Simulation summary

We ran r2SCAN+D3(BJ) on Bi at the Te position in 1T-SiTe2 in P-3m1, No. 164 (1 in 36) and found that its ΔE_sub is 0.7 eV. When K at the Ba position in tetragonal Ag1 Au1 Ba1 Mg2 in I4mm, No. 107 (1 in 5) is calculated with r2SCAN+SOC (remark: doubtful: it includes the strain energy of another functional's geometry), the ΔE_sub is 1.2 eV. We ran HSE06 on Hg substituting for Au (12-fold site) in Au7Cu2 in P-62m (1 in 21) and found that its ΔE_sub is 0.0 eV. When Re substituting for Mg in AlB2-type MgB2 in P6/mmm (1 in 24) is calculated with r2SCAN, the ΔE_sub is -0.6 eV. We ran LDA on Ga at the Zn position in monoclinic ordered ZnSnP0.5Sb1.5 in C2, No. 5 (1 in 8) (remark: doubtful: it includes the strain energy of another functional's geometry) and found that its ΔE_sub is 0.3 eV. We ran vdW-DF3-opt2 on Y at the Sc position (site 1 of 3) in rhombohedral Al1 In3 N7 Sc3 in R3m, No. 160 (1 in 9) (remark: doubtful: it includes the strain energy of another functional's geometry) and found that its ΔE_sub is 0.8 eV. We ran r2SCAN on Ti at the Sc position (next to 3 Ga, 1 Ni, 4 Ru and 6 Sc) in rhombohedral Ga1 Ni1 Ru2 Sc4 in R-3m, No. 166 (1 in 16) and found that its ΔE_sub is 0.1 eV. When B substituting for Si (site 3 of 3) in Si7CGe6 in R3 (1 in 14) is calculated with LDA, the ΔE_sub is 0.8 eV. When Ge at the Al position in trigonal Al2 In1 in P-3m1, No. 164 (1 in 18) is calculated with r2SCAN (remark: doubtful: the k-mesh, or the interpolation on it, may be too coarse), the ΔE_sub is 0.3 eV. When vanadium at the Ta position (site 2 of 4) in trigonal C2 N3 Ta4 W1 in P3m1, No. 156 (1 in 16) is calculated with r2SCAN+SOC (remark: doubtful: it includes the strain energy of another functional's geometry), the ΔE_sub is 0.3 eV. We ran HSE06 on Sn at the Ga position in hexagonal Ga1 Ge1 N2 Ti4 in P-6m2, No. 187 (1 in 4) (remark: doubtful) and found that its ΔE_sub is 0.6 eV. We ran TM on Au substituting for Ag in Ca3Ag3As2Sb in P31m (1 in 18) (remark: doubtful: it includes the strain energy of another functional's geometry) and found that its ΔE_sub is -0.1 eV. When Mn at the Rh position in monoclinic Al2 Ga1 Hf3 Pd1 Rh2 in Cm, No. 8 (1 in 6) is calculated with r2SCAN, the ΔE_sub is 2.2 eV. When Se substituting for Te in Y4As3Te in P63/mmc (1 in 6) is calculated with PET-OMAD-S (machine-learned potential), the ΔE_sub is -0.6 eV. When Cl substituting for Se (next to 6 La) in La4YSe5 in I4/mmm (1 in 25) is calculated with HSE06, the ΔE_sub is 1.0 eV. When P at the C position in orthorhombic Ba1 C1 I1 N1 O1 in Pnma, No. 62 (1 in 8) is calculated with PET-OMat-S (machine-learned potential), the ΔE_sub is 1.3 eV.